Calculated properties

Crystal & System & Functional & Remark & Isotropic ⁶⁹Ga hyperfine coupling [MHz] & Principal ⁶⁹Ga hyperfine value (smallest in size) [MHz] & Principal ⁶⁹Ga hyperfine value (middle in size) [MHz] & Principal ⁶⁹Ga hyperfine value (largest in size) [MHz] \\
\hline
a-In–Ga–Zn–O with cation ratio In:Ga:Zn = 1:4:1 & Ga atom (neighbours O at 1.88, 1.90 and 1.98 Å; H at 2.16 Å; nearest metal Ga at 2.64 Å; 1.57 Å from the defect) at an O vacancy with one H 2.2 Å away (charge 0; as H on metal; the missing O was bonded to 3 Ga; the metals nearest to the vacant site are Ga at 1.6 Å, Ga at 1.7 Å, Ga at 2.4 Å, Ga at 3.7 Å and Ga at 3.7 Å) & HSE06 on r2SCAN geometries & not checked against measurements; a learned potential made the glass; this method's Ga and In couplings were 30 to 70% too small in two measured radicals; the isotropic part lacks core polarization; this form is never the stable one in HSE06 & 1658 & 1608 & 1614 & 1753 \\